Calculated properties

loss of neutral CO from Mo(C<sub>4</sub>H<sub>6</sub>)(CO)<sub>2</sub>⁻ to form Mo(C<sub>4</sub>H<sub>6</sub>)(CO)⁻ in the gas phase, ligand: butadiene by ωB97M-V//ωB97X-D3(BJ) (remark: not checked against measurements; a ground state's spin is unsure) => dissociation energy D_0 2.35 eV
an isolated pair of neutral He and Re atoms, lowest electronic state found, relative to the separate atoms by scalar-relativistic MP2 (remark: not checked against measurements; lacks spin-orbit coupling, which matters here) => pair interaction energy at an interatomic distance of 1.2 Å 8.742 eV, pair interaction energy at an interatomic distance of 1.3 Å 6.151 eV, pair interaction energy at an interatomic distance of 1.4 Å 4.654 eV, pair interaction energy at an interatomic distance of 1.5 Å 3.438 eV, pair interaction energy at an interatomic distance of 1.6 Å 2.567 eV, pair interaction energy at an interatomic distance of 1.8 Å 1.554 eV
the aqueous conversion of [Fe(C2H8NO)2(OH)2(H2O)2]³⁺ (octahedral, sextet, ligand bound by 2 alcohol OH, protonated at amine N ×2 and coordinated alcohol O ×2) to [Fe(C2H7NO)(C2H8NO)(OH)(H2O)3]³⁺ (octahedral, sextet, ligand bound by 1 alcohol O and 1 alcohol OH, protonated at amine N ×2 and coordinated alcohol O), balanced by liquid water; ligand, in any protonation state: ethanolamine by ωB97M-V/SMD//B3LYP-D4 with no outer waters (remark: not checked against measurements) => standard Gibbs energy change (ΔG°, 25 °C) -1.6 kJ mol⁻¹
amorphous mixed oxide of indium, gallium and zinc in the atomic proportions 1:1:2, O atom (bonded to 1 In and 2 Ga; 3.41 Å from the defect) at an O vacancy holding one H (charge -1; as H on metal; the missing O was bonded to 2 Ga and 1 Zn; nearest metals In at 1.8 Å, Zn at 2.1 Å, Ga at 2.7 Å, In at 3.0 Å and Ga at 3.1 Å) by LAK on r²SCAN geometries (remark: such values missed their lab check; a learned potential made the glass; it may ionize in a larger cell; metals trap two of the electrons, and in HSE06 such forms are almost never as stable as charge +1) => nuclear quadrupole coupling constant C_Q of ¹⁷O -3.20 MHz
clean Ru(0001), reaction MoCl5 → MoCl4* + Cl* at a full inhibitor layer of trimethoxy(propyl)silane (bound by Si(nPr)(OMe)3 → SiC6H15O3* + ½ H2; 1.9 per nm²), less one molecule per cell,, 1.57 nm² cell by r²SCAN+rVV10 (remark: not checked against measurements) => E<sub>TS</sub> relative to the separated reactants -6.06 eV, activation barrier from the adsorbed state 0.18 eV, shift of the transition-state energy by the inhibitor, inhibited less uninhibited surface, each at its best site -0.24 eV
surface reaction CH<sub>3</sub>CCH_ads → CH<sub>3</sub>C_ads + CH_ads at the Al/Ni-terminated (110) surface of NiAl by optB88-vdW//rev-vdW-DF2 (remark: not checked against measurements) => ΔE of reaction with adsorbates at infinite separation 0.69 eV
amorphous SiO2 with 4.1 OH per nm², reaction Mo(cht)(CO)3 → Mo(cht)(CO)2* + CO (Mo(cht)(CO)3 = tricarbonyl(cycloheptatriene)molybdenum) at a full inhibitor layer of (dimethylamino)trimethylsilane (bound by SiMe3(NMe2) + H* → SiC3H9* + C2H7N; 2.8 per nm²), less one molecule per cell,, 1.45 nm² cell by ωB97M-V//r²SCAN+rVV10 (remark: not checked against measurements; from a constrained structure, not a true saddle; one patch of a glass that a learned potential made; the slab has a lower form) => E<sub>TS</sub> relative to the separated reactants 1.03 eV, activation barrier from the adsorbed state 1.85 eV, shift of the transition-state energy by the inhibitor, inhibited less uninhibited surface, each at its best site 0.68 eV
cubic TiN (Fm-3m), free-standing (100) nanofilm (thickness 0.64 nm), 3 atomic layers, with 5.6 N atoms/nm² adsorbed in an ordered layer on the top face by r2SCAN (remark: this method missed its lab check on elements' work functions; the adsorbed layer is unstable against desorbing as molecules) => electron work function W, mean of the top and bottom sides 3.71 eV
hexagonal Pd<sub>2</sub>Si by r²SCAN + spin-orbit coupling + Boltzmann transport (remark: the same calculation in r2SCAN missed its lab check; the phonons aren't converged) => phonon-limited electrical resistivity along a at 373 K 32.4 μΩ-cm, phonon-limited electrical resistivity along c at 373 K 23.9 μΩ-cm, direction-averaged phonon-limited resistivity at 373 K 29.0 μΩ-cm
monoclinic Cu<sub>5</sub>Sn<sub>2</sub>Te<sub>7</sub> (C2), r2SCAN structure, axes b < c < a by r²SCAN + Boltzmann transport with a constant mean free path (remark: this method missed its lab check; without dispersion, so weakly bound layers or chains may lie too far apart) => apparent carrier concentration from the magnitude of the mean Hall coefficient at 295 K 0.387 ×10²² cm⁻³, Hall mobility at 295 K divided by the mean free path in nm 3.70 cm² V⁻¹ s⁻¹
β-Si<sub>3</sub>N<sub>4</sub>, N vacancy defect (Vac<sub>N</sub>), charge -1, on the N site with 3 Si at 1.73 to 1.74 Å by r2SCAN (remark: the vacancy's electrons may be shared out unevenly) => net atomic charge from Bader analysis for one Si atom 1.3 Å from the center of the defect 2.31 e, 2-atom average of the Si net atomic charge (Bader) at 1.7 Å from the defect center 1.94 e, net atomic charge from Bader analysis for one N atom 2.6 Å from the center of the defect -2.29 e, 4-atom average of the N net atomic charge (Bader) at 2.7 Å from the defect center -2.29 e, 2-atom average of the N net atomic charge (Bader) at 2.8 Å from the defect center -2.30 e, 2-atom average of the N net atomic charge (Bader) at 3.1 Å from the defect center -2.34 e
Si (Fd-3m), slip by 1/2[1-10] on (111), in the shuffle set, with 2×10²⁰ free holes per cm³ by HSE06 on r²SCAN geometries (remark: not checked against measurements; the cell has little or no gap) => unstable stacking-fault energy, also relaxed sideways 1821 mJ/m²
bare NiSi(010), in the setting Pnma, whose b is the shortest axis, Se atom (bonded to 2 H, and to Ni of the surface) of intact adsorbed H2Se, coverage 0.89 per nm² by PBEsol ΔSCF on r²SCAN+rVV10 geometries (remark: its lab check passed, but had no case like this; the thin slab distorts; the surface is metastable, as it has a lower form; its calibration, in a metal, may not carry over; at best metastable, as a reacted form is lower) => binding energy of the Se 3d5/2 photoemission line (zero at the Fermi level, calibrated using one measured line) 55.70 eV
clean Co(0001), S atom (in F4S; bonded to 4 F) of reacted SF6 (split into F4S (on Co) and 2 × F (on Co)), coverage 1.19 per nm² by r²SCAN ΔSCF on r²SCAN+rVV10 geometries (remark: not checked against measurements; other products may be lower) => S 2p3/2 binding energy shift relative to S bonded to 6 F in gas-phase SF<sub>6</sub>, with the work function of the adsorbate-free surface added -7.01 eV, initial-state S 2p3/2 CLS vs S bonded to 6 F in SF<sub>6</sub>(g), after adding Φ of the adsorbate-free surface -2.61 eV, screening contribution ΔE<sub>scr</sub> to the S 2p3/2 XPS shift from S with 6 F nearest neighbours in SF<sub>6</sub> vapour, after adding the surface's pre-adsorption work function -4.40 eV
gaseous Pd(PF3)2, name: bis(trifluorophosphine)palladium by ωB97X-D3(BJ) => zero-point vibrational energy 0.556 eV
orthorhombic Cu<sub>3</sub>Al (Pmmn), Cu vacancy defect (Vac<sub>Cu</sub>), with the a axis shorter than b by r²SCAN + transition-state theory with r²SCAN vibrations (remark: this method missed its lab check on diffusion in compounds) => log10 of the defect diffusion coefficient along the b axis in cm²/s at 300 °C -9.1
baddeleyite-type (P21/c) HfO<sub>2</sub> with Y substituting 6.25% of the cations, dopant-compensating vacancies on 1.56% of the O sites and additional uncompensated vacancies on 1.56% of the O sites, stress-free, one quasi-random Hf30Y2O62 cell by r2SCAN (remark: not checked against measurements) => calculated bandgap (counting any defect levels) 1.9 eV
SiCl<sub>3</sub>OCH<sub>3</sub>* on Si-terminated TaSi<sub>2</sub>(10-12) by optB88-vdW//rev-vdW-DF2 (remark: the same calculation in rev-vdW-DF2 missed its lab check) => adsorption energy (negative values indicate binding) -0.64 eV, ΔE<sub>form</sub> against gas-phase CH<sub>4</sub>, H<sub>2</sub>O, SiH<sub>4</sub>, HCl and H<sub>2</sub> -2.99 eV
H_i in low-density a-InGaZnO<sub>4</sub> (ρ = 4.75 g/cm³), mean over samples by r2SCAN (remark: a learned potential made the glass; not checked against measurements; the RPA puts such levels lower in energy) => (+1/-1) CTL below the CBM (minimum-energy site for each charge, hydridic H only at -1) -0.71 eV, +1/-1 transition level depth below the conduction band edge, from the global-minimum site of each charge state -0.44 eV
the aqueous cleavage of the Ga-O bond of Ga(OH)2(H2O)-OZn(OH)(H2O)2 (a cluster model of an oxide of In, Ga, Zn or Sn, such as IGZO or ITO) by HF2⁻, 3 further explicit waters, etchant at 1 mol/L, a path on which the metal first binds the new group by ωB97M-V/SMD//B3LYP-D4 (remark: this method missed its lab check; the change with temperature is unreliable; the metal has fewer neighbors than in many solids, so may react far more easily than its film; the metal may hold too few waters; ωB97M-V's barriers on metals are below measured ones; forms with a further bridge, which can be much lower, were left out) => Δ‡G at 80 °C (greatest increase from the reactants or any preceding local minimum, counting those off the path) 28.0 kJ mol⁻¹, log10(k<sub>Eyring</sub>/s⁻¹) per bond at 80 °C with 1 mol/L etchant 8.7
cubic Cu (Fm-3m), substitutional vanadium dopant by r2SCAN => point-defect relaxation volume from a 216-site supercell calculation 4.0 Å^3, distance from the point-defect atom to the closest copper atom 2.56 Å, net atomic charge of the V defect atom from Bader analysis 1.01 e, on-site magnetic moment of the V point defect, component along the net moment of the supercell 2.03 μB
clean Mo(110), reaction MoCl5 → MoCl4* + Cl* at a full inhibitor layer of trichloro(propyl)silane (bound by Si(nPr)Cl3 → SiC3H7* + 3 Cl*; 2.0 per nm²), less one molecule per cell,, 1.54 nm² cell by r²SCAN+rVV10 (remark: an unconfirmed saddle; the inhibitors move aside, over an unknown barrier; the reference layer relaxed to a lower form) => smaller reactive Mo-Cl separation at the transition state 2.46 Å, longer of the two reacting Mo-Cl distances at the TS 2.90 Å, reacting Mo–Mo distance in the transition state 2.74 Å
aqueous cleavage of the Si-Cl bond of Si(OSiH3)(OH)2-Cl (a cluster model of SiO2 with leftover Cl) by F⁻, 3 further explicit waters, etchant at 1 mol/L, associative path by ωB97M-V/C-PCM//B3LYP-D4 (remark: this method missed its lab check) => ΔG‡ at 25 °C (maximum rise in G from the reactants or any prior minimum) 17.0 kJ mol⁻¹, log10(k<sub>Eyring</sub>/s⁻¹) per bond at 25 °C with 1 mol/L etchant 9.8
dissociation of SiCl<sub>2</sub>I* into SiClI* and Cl* on the Si-terminated HfSi(210) surface (lattice parameters b < c < a) by harmonic transition-state theory on RPBE//rev-vdW-DF2 => base-10 logarithm of the forward reaction rate constant in s⁻¹ at 200 °C 11.9, base-10 logarithm of the forward reaction rate constant in s⁻¹ at 300 °C 12.1, base-10 logarithm of the forward reaction rate constant in s⁻¹ at 400 °C 12.2, log10 of the site-normalized backward rate constant in s⁻¹ at unit coverages, 300 °C 8.8
the reaction SiHOC(CF3)(CHC(CF3)(O))* → SiOC(CF3)(CHC(CF3)(O))* + H* on Ir(211) by harmonic transition-state theory on rev-vdW-DF2 (remark: this method missed its lab check on barriers; the saddle has no imaginary mode on a rigid slab; the saddle is mainly another motion than the bond's breaking) => base-10 logarithm of the forward reaction rate constant in s⁻¹ at 200 °C 12.4, base-10 logarithm of the forward reaction rate constant in s⁻¹ at 300 °C 12.4, base-10 logarithm of the forward reaction rate constant in s⁻¹ at 400 °C 12.4, log10 of the site-normalized backward rate constant in s⁻¹ at unit coverages, 300 °C 2.6
(001)-oriented polar orthorhombic HfO<sub>2</sub> (space group Pca2_1) between short-circuited nitrogen-terminated NbN(111) electrodes, 8 cation planes thick, rock-salt NbN strained to fit the film, abrupt single-domain model, polarization counted from cubic fluorite by RPBE on r²SCAN+rVV10 geometries (remark: the same calculation in r2SCAN+rVV10 missed its lab check; an electrode reconstructed; includes any change in the interface's bonding) => n-type Schottky barrier for P away from the electrode relative to P toward it -0.95 eV
gas-phase ion-pair formation e⁻ + SnMe3Et → SnMe2Et⁺ + CH3⁻ + e⁻ by B2GP-PLYP-D3(BJ)//ωB97X-D3(BJ) (remark: not checked against measurements) => thermodynamic threshold energy at 0 K 9.18 eV
orthorhombic HfZrO<sub>4</sub> (Cmmm), Hf-site Sc (Sc<sub>Hf</sub>) by r²SCAN with HSE06 band edges + a polaron self-interaction correction (remark: this method missed its lab check on levels) => zero-phonon line for electron capture in charge state 0 4.68 eV, reorganization energy for electron capture by the q = 0 defect 1.27 eV, mean phonon energy ħω for electron capture at q = 0 51 meV, Huang–Rhys factor (lower bound) for electron capture in the 0 charge state 24.8, classical electron capture barrier ΔE<sub>b</sub> (initial charge 0) 2.28 eV, emission FWHM at 300 K for electron capture in charge state 0 0.69 eV
fluorinated α-Al2O3(0001), with 15.3 F per nm², reaction Al* + 3 F* + CO(g) → Al vacancy + AlF3(CO)(g) at a top Al atom (originally bonded to 3 O and 3 F), 1.37 nm² cell by HSE06-D3(BJ)//r²SCAN+rVV10 (remark: not checked against measurements) => overall reaction energy per atom removed 3.91 eV
amorphous In-Ga-Zn oxide (In:Ga:Zn = 1:2:1), In atom (neighbours O at 2.07, 2.09, 2.11, 2.15 and 2.34 Å; nearest metal Ga at 3.10 Å; 6.45 Å from the defect) at an O vacancy holding one H (charge 0; as H on metal; the missing O was bonded to 1 In and 2 Ga; nearest metals Ga at 1.9 Å, Ga at 1.9 Å, Zn at 3.0 Å, Ga at 3.1 Å and Ga at 3.2 Å) by r2SCAN (remark: not checked against measurements; a learned potential made the glass; this method's Ga and In couplings were 30 to 70% too small in two measured radicals; the isotropic part lacks core polarization; this form is never the stable one in HSE06) => Fermi contact term for ¹¹⁵In 204 MHz, ¹¹⁵In A-tensor principal value (smallest by absolute value) 188 MHz, ¹¹⁵In A-tensor principal value (middle by absolute value) 190 MHz, ¹¹⁵In HFCC (largest-magnitude principal component) 234 MHz
TaN (P-6m2), C trapped at a vacancy of Ta, C next to 1 N, host N displaced off the lattice sites by r2SCAN => C LVM energy (lowest of 3 modes, fixed host) 69 meV, second-lowest of the three local vibrational mode energies of C (host atoms fixed) 83 meV, highest vibrational mode energy ħω of C (host atoms fixed) 123 meV
the gas-phase dissociation ZnMe(NiPr2)⁺ → ZnMe⁺ + NiPr2 by ωB97M-V//ωB97X-D3(BJ) (remark: not checked against measurements) => dissociation energy D_0 3.31 eV